{"formula": "cyclo[CCH(O)CHCHCH] surface species on ruthenium (10-15)", "xc": "rev-vdW-DF2", "shortest bond from adsorbate O to surface Ru [Å]": 2.07, "shortest bond from adsorbate C to surface Ru [Å]": 2.04, "O-C bond length within the adsorbate [Å]": 1.42, "longest C-C bond length within the adsorbate [Å]": 1.54}